Calculated properties

| Compound | System | Method | Remark | Segregation energy from a substitutional site in bulk Cu (negative if bound) (most stable site) [eV] |
|---|---|---|---|---|
| Ru solute at the Σ5(310)[001] STGB in fcc Cu | areal solute density 1/0.81 nm⁻² | RPBE | the same calculation in r2SCAN missed its lab check | -0.08 |